Computed values

1. SrLaO2At [P21/m]: r²SCAN with spin–orbit coupling r2SCAN-calculated gap including spin-orbit effects 3.08 eV
2. Ag<sub>2</sub>GeSbSe<sub>4</sub> [Pmn2<sub>1</sub>, No. 31]: r²SCAN+rVV10 maximum ρλ over the transport axes 22.5 ×10⁻¹⁶ Ω m²
3. La<sub>3</sub>RhPd<sub>2</sub>InSn<sub>2</sub> [Amm2, No. 38]: r2SCAN avg. Bader charge (La) 1.44 e, avg. Bader charge (Rh) -1.10 e, avg. Bader charge (Pd) -1.23 e, avg. Bader charge (In) -0.15 e, avg. Bader charge (Sn) -0.29 e
4. lead bromochloride [Pnma, No. 62]: HSE06 calculated minimum direct energy gap 4.55 eV, bandgap calculated with spin–orbit coupling (SOC) 3.70 eV, calculated direct band gap with SOC 3.91 eV